## a-InGaZnO4, O atom (bonded to 3 Ga at 1.87 to 2.05 Å), pristine structure from quench run 3
r2SCAN meta-GGA results
remark: such values missed their lab check; a learned potential made the glass
NQCC C_Q for ¹⁷O: 4.71 MHz
quadrupolar asymmetry: 0.49

## amorphous indium gallium zinc oxide with an atomic ratio of In:Ga:Zn = 1:3:2, O atom (bonded to 2 In and 1 Ga; 2.75 Å from the defect) at an O vacancy holding one H (charge -1; as H on metal; the missing O was bonded to 2 In and 1 Ga; nearest metals In at 1.4 Å, In at 1.8 Å, Ga at 2.3 Å, Zn at 3.4 Å and Zn at 3.4 Å)
LAK on r2SCAN geometries results
remark: such values missed their lab check; a learned potential made the glass; metals trap two of the electrons, and in HSE06 such forms are almost never as stable as charge +1
NQCC C_Q for ¹⁷O: 3.27 MHz

## a-Ga2O3, O atom (bonded to 3 Ga; 3.15 Å from the defect) at an O vacancy (charge 0; the missing O was bonded to 3 Ga; nearest metals Ga at 1.6 Å, Ga at 1.6 Å, Ga at 3.0 Å, Ga at 3.1 Å and Ga at 3.8 Å)
r2SCAN meta-GGA results
remark: such values missed their lab check; a learned potential made the glass
NQCC C_Q for ¹⁷O: 5.92 MHz
quadrupolar asymmetry: 0.31

## amorphous oxide of In and Ga in the atomic ratio 1:5, O atom (bonded to 3 Ga; 2.35 Å from the defect) at an O vacancy holding one H (charge +1; as H on metal; the missing O was bonded to 3 Ga; nearest metals Ga at 2.0 Å, Ga at 2.2 Å, Ga at 2.7 Å, Ga at 3.0 Å and Ga at 3.3 Å)
LAK on r2SCAN geometries results
remark: such values missed their lab check; a learned potential made the glass; includes a lasting rearrangement of the glass
NQCC C_Q for ¹⁷O: 6.76 MHz

## amorphous indium gallium zinc oxide with an atomic ratio of In:Ga:Zn = 2:1:1, O atom (bonded to 3 In and 1 Ga at 1.91 to 2.36 Å), pristine structure from quench run 3
r2SCAN with semicore states results
remark: such values missed their lab check; a learned potential made the glass
NQCC C_Q for ¹⁷O: 3.20 MHz

## amorphous oxide of In and Ga in the atomic ratio 1:2, O atom (bonded to 2 In and 2 Ga; 3.53 Å from the defect) at interstitial H (charge +1; as a hydroxyl; nearest metals Ga at 2.3 Å, In at 2.5 Å, Ga at 2.7 Å, Ga at 2.8 Å and In at 3.1 Å)
r2SCAN meta-GGA results
remark: such values missed their lab check; a learned potential made the glass
NQCC C_Q for ¹⁷O: -2.80 MHz
quadrupolar asymmetry: 0.52

## amorphous indium gallium zinc oxide with an atomic ratio of In:Ga:Zn = 3:1:1, O atom (bonded to 1 In and 2 Ga; 2.60 Å from the defect) at an O vacancy holding one H (charge -1; as H on metal; the missing O was bonded to 3 In and 1 Ga; nearest metals Ga at 1.4 Å, In at 2.0 Å, In at 2.5 Å, In at 3.6 Å and Ga at 3.9 Å)
LAK on r2SCAN geometries results
remark: such values missed their lab check; a learned potential made the glass; metals trap two of the electrons, and in HSE06 such forms are almost never as stable as charge +1
NQCC C_Q for ¹⁷O: 5.76 MHz

## amorphous In-Ga-Zn oxide (In:Ga:Zn = 5:1:3), O atom (bonded to 3 In and 1 Zn; 3.32 Å from the defect) at interstitial H (charge +1; as a hydroxyl; nearest metals Zn at 2.2 Å, Ga at 2.5 Å, In at 2.7 Å, In at 2.7 Å and In at 2.7 Å)
LAK on r2SCAN geometries results
remark: such values missed their lab check; a learned potential made the glass; the structure isn't a minimum in HSE06
NQCC C_Q for ¹⁷O: 1.92 MHz